We ran r²SCAN on a (112̄3) slab of trigonal Al₄Ga₂O₉ (space group P3̄c1, trigonal) and found that its γ_surf is 1.9 J/m².
We ran r²SCAN on HgCd2Te3 (space group Cc) and found that its computed band gap E_g is 0.6 eV.
We ran r²SCAN on a (101̄) slab of monoclinic YSb₃Te₆ (space group P2₁/m, monoclinic) and found that its VBM depth below vacuum is 4.5 eV.
When a (011̄) slab of triclinic PdAs₂F₁₂ (space group P1̄, triclinic) is calculated with r2SCAN+rVV10, the γ_surf is 0.3 J/m².
We ran HSE06+D3 on monoclinic Sr₂O₂F₂ (space group C2/m, monoclinic) and found that its computed minimum direct band gap is 5.49 eV, its ρ is 4.49 g/cm³ and its energy above the convex hull of competing phases is 21 meV atom⁻¹.
We ran r²SCAN on the (332) surface of Hf4NiGa (space group P4/mcc) and found that its γ_surf is 2.0 J/m².
When spinel Al₅CuS₈ is calculated with r²SCAN, the net magnetization is 0.0 μ_B/atom.
We ran r²SCAN on the (110) surface of In2Ru2O7 (space group Fd-3m) and found that its γ_surf is 1.5 J/m².
We ran HSEsol on cubic Bi₄Cu₃La₃ (space group I4̄3d, cubic) and found that its net magnetization is 0.0 μ_B/atom.
We ran r²SCAN on HfTiAs (space group Pnma) (remark: the magnetic order is undecided) and found that its net magnetization is 0.0 μ_B/atom.
We ran PBEsol+DMFT at 600 K with a fixed double counting on tetragonal NiBa₂H₅ (space group I4mm, tetragonal) and found that its magnetic-ion share of the DMFT DOS at the gap edge where that share is smaller (0 if gapless or if a wide band sets the gap) is 0.00 %.
When the (111) surface of V7W2Mo2 (space group C2/m) is calculated with r²SCAN, the electron work function is 4.2 eV.
We ran r²SCAN on rhombohedral Al₁₀MgO₁₆ (space group R3m, rhombohedral) and found that its shear modulus G is 113 GPa and its modulus of elasticity is 287 GPa.
We ran r²SCAN on the (0001) surface of Cu4SnP10 (space group R3m) and found that its γ_surf is 0.7 J/m².
We ran r²SCAN on B20 FeSi (remark: the magnetic order is undecided) and found that its net magnetization is 0.0 μ_B/atom. In the lab, FeSi (phase not stated) shows a saturation moment per atom of 0.1 μB (5 K, disordered alloy, per Fe atom, magnetisation measurements).
When trigonal Bi₂Mg₂Sr (space group P3̄m1, trigonal) is calculated with HSE06, the computed minimum direct band gap is 1.13 eV.